crystal & symmetry & case & method & remark & result \\
\hline
B-tantala & - & La incorporated on the Ta sublattice (La$_{\mathrm{Ta}}$) & r²SCAN & this charge state isn't settled & Bader charge of the La atom in charge state +4 2.27 e \\
clean h-La$_2$O$_3$(0001) & - & top La atom (originally bonded to 6 O) carrying 3 Cl and 1 CO (the surface has 3 H on its O atoms), 1.20 nm² cell & r2SCAN+rVV10 & a state may be metastable & net Bader charge on the La atom 2.13 e; total Bader charge of the ligands -2.33 e; distance the La atom is displaced outwards 0.42 angstrom; shortest La–surface bond length 2.33 angstrom; number of bonds still linking the La atom to the surface 4 \\
cubic Al$_3$InAs$_4$ & P-43m & La incorporated on the In sublattice (La$_{\mathrm{In}}$), an ordered alloy & r²SCAN & - & Bader charge of the La atom in charge state 0 1.66 e \\